Computed values

With r2SCAN meta-GGA, we obtain for rubidium potassium indium oxide (Rb2K2In2O3) (P-1, triclinic) a r2SCAN electronic dielectric constant of 4.44.